Computed values

According to HSE06, v_Ge in tetragonal germanium disulphide (I-42d) (remark: further charges may be stable) has a trap level Et − Ev (2+/0) of 0.86 eV, a trap depth Ec − Et (2+/0) of 2.84 eV, a trap level Et − Ev (0/2−) of 2.50 eV and a trap depth Ec − Et (0/2−) of 1.20 eV.
At the r2SCAN+rVV10 level, alpha-molybdic anhydride shows a nearest-neighbour bond length d(Mo–O) of 1.67 angstrom.